Simulation summary

According to PET-OMAD, anharmonic (SCPH), on a structure that the potential relaxed and DFT didn't, HfTi3 (space group P63/mmc) (temperature: 300) has a lowest static frequency in the superlattice at 300 K by SCPH in a learned potential of 35 cm⁻¹, a static frequency of the softest mode that doubles the cell at 300 K by SCPH in a learned potential of 43 cm⁻¹, an anharmonicity σ, with zero-point motion, at 300 K by SCPH in a learned potential of 0.26, a vibrational free energy at 300 K by SCPH in a learned potential of -26.4 meV per atom, a temperature from which it is stable by SCPH in a learned potential of 0.0 K and an anharmonicity σ, without zero-point motion, at 300 K by SCPH in a learned potential of 0.26.
According to PET-MAD, anharmonic (SCPH), on a structure that the potential relaxed and DFT didn't, Cs3(P2O2F10)(PF6) (space group P-1) (temperature: 300) has a lowest static frequency in the superlattice at 300 K by SCPH in a learned potential of 5 cm⁻¹, a static frequency of the softest mode that doubles the cell at 300 K by SCPH in a learned potential of 5 cm⁻¹, an anharmonicity σ, with zero-point motion, at 300 K by SCPH in a learned potential of 0.27, a vibrational free energy at 300 K by SCPH in a learned potential of 30.1 meV per atom and an anharmonicity σ, without zero-point motion, at 300 K by SCPH in a learned potential of 0.27.
According to PET-MAD, anharmonic (SCPH), on a structure that the potential relaxed and DFT didn't, RbZn2Sb2 (space group I4/mmm) (temperature: 300) has a lowest static frequency in the superlattice at 300 K by SCPH in a learned potential of 16 cm⁻¹, a static frequency of the softest mode that doubles the cell at 300 K by SCPH in a learned potential of 25 cm⁻¹, an anharmonicity σ, with zero-point motion, at 300 K by SCPH in a learned potential of 0.33, a vibrational free energy at 300 K by SCPH in a learned potential of -66.4 meV per atom, a temperature from which it is stable by SCPH in a learned potential of 0.0 K and an anharmonicity σ, without zero-point motion, at 300 K by SCPH in a learned potential of 0.33.
According to PET-OMAD, anharmonic (SCPH), on a structure that the potential relaxed and DFT didn't, Na4Sr(CN2)3 (space group Im-3m) (temperature: 300) has a lowest static frequency in the superlattice at 300 K by SCPH in a learned potential of 55 cm⁻¹, a static frequency of the softest mode that doubles the cell at 300 K by SCPH in a learned potential of 64 cm⁻¹, an anharmonicity σ, with zero-point motion, at 300 K by SCPH in a learned potential of 0.27, a vibrational free energy at 300 K by SCPH in a learned potential of 43.7 meV per atom, a temperature from which it is stable by SCPH in a learned potential of 0.0 K and an anharmonicity σ, without zero-point motion, at 300 K by SCPH in a learned potential of 0.34.